Simulation summary

Compound; Space group; Functional; Remark; Energy of mixing from BeSiP2 and BeSiAs2 in the I-42d structure [meV/atom]
Be2Si2As3P; C2; Hartree-Fock; doubtful: it includes the strain energy of another functional's geometry; 4.961